DFT results

r2SCAN+rVV10 run on Rb2Li2HfTe4 [C222], interstitial Cu (remark: with one Li atom pushed out of its site, may include the filling of a band) finished: interstitial copper binding energy = -1.37 eV
DFT (r2SCAN) run on VCrAl3SiO12 [P-1], copper at an interstitial site (remark: may include the filling of a band) finished: interstitial copper binding energy = 0.05 eV
r2SCAN+rVV10 run on Cd3SnTe5 [P1], interstitial Cu finished: interstitial copper binding energy = -0.55 eV, change in cell volume induced by one extra copper atom = 20.7 Å3, change in total cell magnetisation on addition of one copper atom = 0.00 μB
r2SCAN+rVV10 run on Li8PbHg4Sn3Te16 [Pm], interstitial Cu (remark: with one Li atom pushed out of its site, may include the filling of a band) finished: interstitial copper binding energy = -0.12 eV
DFT (r2SCAN) run on NbBiLi2O6 [R3], copper at an interstitial site (remark: with one Li atom pushed out of its site) finished: interstitial copper binding energy = -0.05 eV, change in cell volume induced by one extra copper atom = 16.9 Å3
DFT (r2SCAN) run on rock-salt MgS [Fm-3m], copper at an interstitial site (remark: may include the filling of a band) finished: interstitial copper binding energy = -3.48 eV
DFT (r2SCAN) run on V7NbO20 [P1], copper at an interstitial site finished: interstitial copper binding energy = -0.10 eV, change in cell volume induced by one extra copper atom = 3.0 Å3, change in total cell magnetisation on addition of one copper atom = 3 μB
DFT (r2SCAN) run on Cr3Gd2O12 [C2/c], copper at an interstitial site finished: interstitial copper binding energy = 0.10 eV, change in cell volume induced by one extra copper atom = -6.0 Å3, change in total cell magnetisation on addition of one copper atom = 1 μB
DFT (r2SCAN) run on Cr3Al2O12 [P2_1/c], copper at an interstitial site finished: interstitial copper binding energy = -0.13 eV, change in cell volume induced by one extra copper atom = -0.9 Å3, change in total cell magnetisation on addition of one copper atom = 1 μB
DFT (r2SCAN) run on Cr4Gd4SiO20 [I4_1/amd], copper at an interstitial site (remark: may include the filling of a band) finished: interstitial copper binding energy = -0.05 eV
SCAN run on NbVO5 [P4/n], interstitial Cu (remark: in a cell of 28 atoms) finished: interstitial copper binding energy = -0.94 eV, change in cell volume induced by one extra copper atom = 10.1 Å3
DFT (r2SCAN) run on TiZr2Cr2O12 [P-1], copper at an interstitial site finished: interstitial copper binding energy = -0.20 eV, change in cell volume induced by one extra copper atom = -1.5 Å3, change in total cell magnetisation on addition of one copper atom = 1 μB